Formula, Case, Functional, Remark, Band position (harmonic approximation) [cm^-1]
α-cristobalite SiO2(101) with 4.9 single silanols per nm², "band of the Hf-O stretch of OH bonded to Hf (mixed with the Zr-O stretch of O bonded to Hf and Zr; one mode per cell) at the reacting site after the step Hf-O-H* + ZrCl4 → Hf-O-ZrCl3* + HCl (earlier: HfCl4 binds at O-H and loses Cl as HCl, then H2O replaces the grafted group's Cl with OH, releasing HCl (three times)), 1.6 nm² cell", DFT-PBEsol, such values missed their lab check in r2SCAN+rVV10; the product may have lower forms, 633